| crystal | space group | system | experiment | functional | unit-cell parameter a [Å] | unit-cell parameter c [Å] | calculated density [g cm⁻³] | avg. NN distance rNN [Å] | minimum distance from Ge to its nearest neighbors [Å] | distance from germanium to the furthest atom in its first coordination sphere [Å] |
|---|---|---|---|---|---|---|---|---|---|---|
| CaAg2Ge2 | I4/mmm | -1% uniaxial strain along [110] | unstrained CaAg2Ge2 (ThCr2Si2 type, I4/mmm): a = 4.33, c = 10.93 Å | r²SCAN | 4.302 | 10.97 | 6.564 | 2.666 | 2.393 | 2.648 |